crystal	functional	remark	adsorption energy referenced to the isolated gas-phase atom (negative if bound) [eV]
lone Ge ad-atom on Pt(100)	PBEsol	not checked against measurements	-6.690